At the scalar-relativistic CCSD(T) level, an isolated pair of neutral Ar and Ni atoms (lowest electronic state found, head-on collision, by centre-of-mass energy) (remark: not checked against measurements) shows a turning-point distance for a collision energy of 3000 eV of 0.3299 Å.
According to scalar-relativistic Hartree-Fock, the Mn–Sn pair (neutral atoms, isolated) (head-on impact, CM-frame energies, lowest electronic state obtained) (remark: not checked against measurements) has a turning-point distance for a collision energy of 1 eV of 2.203 Å, a turning-point distance for a collision energy of 3 eV of 2.021 Å, a turning-point distance for a collision energy of 10 eV of 1.736 Å, a turning-point distance for a collision energy of 30 eV of 1.439 Å, a turning-point distance for a collision energy of 100 eV of 1.131 Å and a turning-point distance for a collision energy of 300 eV of 0.857 Å.
According to scalar-relativistic PBE0, the C–Ag pair (neutral atoms, isolated) (head-on impact, CM-frame energies, lowest electronic state obtained) (remark: not checked against measurements) has a turning-point distance for a collision energy of 1 eV of 1.522 Å, a turning-point distance for a collision energy of 3 eV of 1.427 Å, a turning-point distance for a collision energy of 10 eV of 1.251 Å, a turning-point distance for a collision energy of 30 eV of 1.044 Å, a turning-point distance for a collision energy of 100 eV of 0.812 Å and a turning-point distance for a collision energy of 300 eV of 0.619 Å.
According to scalar-relativistic Hartree-Fock, the Te–Bi pair (neutral atoms, isolated) (head-on impact, CM-frame energies, lowest electronic state obtained) (remark: not checked against measurements; lacks spin-orbit coupling, which matters here) has a turning-point distance for a collision energy of 1 eV of 2.292 Å, a turning-point distance for a collision energy of 3 eV of 2.150 Å, a turning-point distance for a collision energy of 10 eV of 1.909 Å, a turning-point distance for a collision energy of 30 eV of 1.641 Å and a turning-point distance for a collision energy of 100 eV of 1.327 Å.
According to scalar-relativistic MP2, the Be–B pair (neutral atoms, isolated) (head-on impact, CM-frame energies, lowest electronic state obtained) (remark: not checked against measurements) has a turning-point distance for a collision energy of 1000 eV of 0.1447 Å and a turning-point distance for a collision energy of 3000 eV of 0.0666 Å.
According to scalar-relativistic MP2, the Zn–Pb pair (neutral atoms, isolated) (head-on impact, CM-frame energies, lowest electronic state obtained) (remark: not checked against measurements; lacks spin-orbit coupling, which matters here) has a turning-point distance for a collision energy of 1 eV of 2.095 Å, a turning-point distance for a collision energy of 3 eV of 1.920 Å, a turning-point distance for a collision energy of 10 eV of 1.672 Å, a turning-point distance for a collision energy of 30 eV of 1.427 Å and a turning-point distance for a collision energy of 100 eV of 1.159 Å.
According to scalar-relativistic Hartree-Fock, an isolated pair of neutral Se and Ba atoms (lowest electronic state found, head-on collision, by centre-of-mass energy) (remark: not checked against measurements) has a turning-point distance for a collision energy of 1 eV of 2.163 Å, a turning-point distance for a collision energy of 3 eV of 2.056 Å, a turning-point distance for a collision energy of 10 eV of 1.838 Å, a turning-point distance for a collision energy of 30 eV of 1.562 Å, a turning-point distance for a collision energy of 100 eV of 1.233 Å and a turning-point distance for a collision energy of 300 eV of 0.943 Å.
At the scalar-relativistic PBE0 level, the N–Co pair (neutral atoms, isolated) (head-on impact, CM-frame energies, lowest electronic state obtained) (remark: not checked against measurements) shows a turning-point distance for a collision energy of 1 eV of 1.258 Å, a turning-point distance for a collision energy of 3 eV of 1.191 Å, a turning-point distance for a collision energy of 10 eV of 1.064 Å, a turning-point distance for a collision energy of 30 eV of 0.899 Å, a turning-point distance for a collision energy of 100 eV of 0.702 Å and a turning-point distance for a collision energy of 300 eV of 0.536 Å.